formula & symmetry & system & method & volume per atom [A^3/atom] \\
\hline
MnAsSe$_3$ & C2/m & - & r²SCAN+rVV10 & 24.6 \\
NaLi2MnO4 & Pmn21 & - & r²SCAN+U & 11.3 \\
Ge3SiTe4 & Pmn21 & - & r²SCAN+rVV10 & 26.3 \\
BaHf15Ti16Al16 & P-3m1 & no spin & r²SCAN & 18.4 \\